| Crystal | Symmetry | System | Theory | Remark | M_tot per cell [μB] | Largest atomic spin magnetic moment [μB] |
|---|---|---|---|---|---|---|
| orthorhombic KCuHfS3 | Cmcm | neutral Cu-site vacancy (VCu), supercell of 36 atoms | SOGGA | doubtful | 0.164 | 0.017 |